Calculated properties

| compound | space group | case | functional | remark | result |
|---|---|---|---|---|---|
| alpha-quartz SiO2 | No. 154 | pair made of a Zr dopant on a Si site and the H interstitial, M_tot = 1 μ_B at q = 0, M_tot = 0 μ_B at q = -1, metastable state at q = -1 | HSE06 | one charge is never the lowest (negative U); one vibration describes it poorly; such barriers missed their lab check, and real ones can be far lower | classical electron capture barrier at charge 0 from the configuration coordinate diagram 0.15 eV; Marcus barrier height for electron trapping at the defect with charge 0 0.03 eV; Marcus-theory energy barrier to hole capture, initial charge -1 0.57 eV |
| gaseous YCl3(thf)⁻ | - | doublet, anion of: trichloro(tetrahydrofuran)yttrium | ωB97X-D3(BJ) | - | shortest centre–ligand Y–Cl bond distance 2.518 Å; longest centre–ligand distance r_max(Y–Cl) 2.561 Å; Y-O internuclear distance 2.466 Å; smallest Cl–Y–Cl valence angle 103 degrees; widest Cl–Y–Cl angle 121 degrees; Cl-Y-O bond angle (min.) 79 degrees |
| short-circuited Pt(111)/wurtzite AlN(0001)/Pt(111) capacitor | - | 8 cation planes thick, fcc Pt strained to fit the film, single domain, with 1/3 F added for each outermost cation at its top interface, polarized toward the top interface | r2SCAN+rVV10 | not checked against measurements; an electrode reconstructed | out-of-plane electric field in the film (negative when opposite to the polarization) -3.4 MV/cm |
| orthorhombic TiSi2 | No. 70 | free-standing (010) slab, 3.09 nm thick,, a < b < c, 45 atomic layers, both surfaces Si-terminated and cut 0.72 Å above the next Ti layer, T = 300 K, transport along [100], projected onto atomic spheres | r2SCAN | - | proportion of the total ballistic conductance G_bal in atomic plane 7 from the top (a plane of silicon) 0.5 %; proportion of the total ballistic conductance G_bal in atomic plane 8 from the top (a plane of titanium) 5.0 %; proportion of the total ballistic conductance G_bal in atomic plane 9 from the top (a plane of silicon) 0.6 %; proportion of the total ballistic conductance G_bal in atomic plane 10 from the top (a plane of silicon) 0.6 %; proportion of the total ballistic conductance G_bal in atomic plane 11 from the top (a plane of titanium) 5.0 %; proportion of the total ballistic conductance G_bal in atomic plane 12 from the top (a plane of silicon) 0.5 % |
| reaction 2 MoCl4(g) + 8/3 (CH3)3CNH2(g) → Mo2N(s) + 8/3 CH3C(CH2)CH3(g) + 5/6 N2(g) + 8 HCl(g) | - | - | optB88-vdW//rev-vdW-DF2 | this method missed its lab check, putting depositions too far uphill | electronic reaction energy ΔEr 4.31 eV; ΔrG at 200 °C, pi = 1 bar for every gas -1.07 eV; ΔrG at 300 °C, pi = 1 bar for every gas -1.98 eV; ΔrG at 400 °C, pi = 1 bar for every gas -2.90 eV |
| non-crystalline Nb2O5 | - | reaction Nb-O + NH3 → Nb-NH2 + H-O of one molecule with one Nb-O bond, for one 3.39 Å Nb–O bond chosen for its low-energy transition state, attacked Nb coordinated by 5 O, leaving O by 2 Nb, Nb–O–Nb angles 113° and 134° to that bond | r2SCAN on r2SCAN+rVV10 geometries | barely checked against measurements; a learned potential made the glass; other bonds change too; probably about 0.2 eV too low, to judge by coupled cluster on molecules; the search is unsure in glasses with a metal; the attacked bond doesn't fully break; counted from a lower form of the glass | transition-state energy relative to the gas-phase molecule and pristine glass 0.21 eV |
| the transition state of the gas-phase protolysis TaH2(CH3O)3 + H2 → TaH3(CH3O)2 + CH3OH | - | singlet path | ωB97X-D3(BJ) | - | absolute frequency of the imaginary mode 1166 cm⁻¹; d(Ta–H) of the additional bond between the reactants 2.01 Å; MBO(Ta–H) for the additional bond between reactants 1 and 2 0.23; Σq_Hirshfeld (atoms of reactant 1) -0.01 e |
| amorphous indium gallium oxide with an atomic In:Ga ratio of 1:5 | - | O atom (bonded to 1 In and 2 Ga at 1.85 to 2.12 Å), quenched sample no. 6, free of defects | HSE06 on r2SCAN geometries | such values missed their lab check; a learned potential made the glass | ¹⁷O NMR quadrupolar coupling parameter C_Q 5.80 MHz |
| an O vacancy with 2 N in place of 2 O beside it near the interface of amorphous HfO2 on monolayer MoS2 | - | 1.1 Å into the amorphous HfO2 from interface 1 | TASK | one site in one model; a metastable level in HSE06; involves a charge at which two N have bonded as N2 or its anion; the defect moves or rebonds away from this site; includes a wider rearrangement of the stack; the same calculation in HSE06 missed its lab check | (+5/+4) charge transition level above the VBM of monolayer MoS2 1.46 eV |
| CH3 on Al3Ta(110) with Al termination and an I precoverage of 5.7 per nm² | - | surface cell area 1.4 nm² | rev-vdW-DF2 | the layer rearranges into a higher form than its reference, and a lower one may exist | net charge of the adsorbed species by Bader analysis -0.68 e; change in work function due to adsorption 0.07 eV; ω_max of the adsorbate (harmonic) 3017 cm⁻¹ |
| a single Fe adatom at a close-packed step of W(110) | - | - | transition-state theory on PBEsol with r2SCAN+rVV10's prefactor | the same calculation in r2SCAN+rVV10 missed its lab check on barriers | per-path rate constant for interlayer hopping down the step at 25 °C 2.6e-07 s⁻¹; per-path rate constant for interlayer hopping down the step at 100 °C 0.0018 s⁻¹; per-path rate constant for interlayer hopping down the step at 250 °C 43 s⁻¹; per-path rate constant for interlayer hopping down the step at 400 °C 11000 s⁻¹ |
| bare Ru(0001) | - | C atom (bonded to 2 H, N and C; one of 8 alike) of intact adsorbed Hf(NEt2)4, coverage 0.63 per nm² | r2SCAN ΔSCF on r2SCAN+rVV10 geometries | its lab check passed, but had no case like this | C 1s core-level binding energy relative to EF (calibrated against one experimental peak) 285.57 eV |
| wurtzite GaN with Ca on 18.8% of the cation sites and compensating vacancies on 6.25% of the N sites | - | zero external stress, random alloy modelled by one Ga39Ca9N45 SQS, no domain walls | r2SCAN | not checked against measurements | piezoelectric constant e33 1.06 C m⁻²; piezoelectric constant e31 -0.43 C m⁻²; piezoelectric constant e15 -0.32 C m⁻²; e31,eff of a substrate-clamped thin film -0.79 C m⁻² |
| ordered Hf0.5Zr0.5O2 | No. 2 | Sc dopant on a Zr site, ordered alloy, at the chemical-potential limit that minimizes the defect formation energy, μ_Sc = -8.01 eV and μ_Zr = -9.04 eV referenced to the elements | r2SCAN with HSE06 band edges | not checked against measurements | ΔEf(q = +1) with the Fermi energy at the VBM 0.87 eV; ΔEf(q = -1) with the Fermi energy at the VBM 2.52 eV; formation energy with the Fermi level at midgap -0.17 eV |
| reaction SiH2Cl2* → SiH2Cl* + Cl* on Si-terminated NiSi2(111) precovered with 1.7 PF3 per nm² | - | surface cell area 1.15 nm² | harmonic transition-state theory on RPBE//rev-vdW-DF2 | an adsorbed state may be short-lived; only an estimate, as no saddle converged; the reactant is unbound in this method, so this means little | log10(kf/s⁻¹) at 200 °C 4.7; log10(kf/s⁻¹) at 300 °C 6.0; log10(kf/s⁻¹) at 400 °C 6.9 |
| orthorhombic NiGe | No. 62 | MnP-type, b < a < c, uniaxial tension along [100], all other stress components relaxed | r2SCAN | not checked against measurements | engineering strain corresponding to the ideal tensile strength 24 % |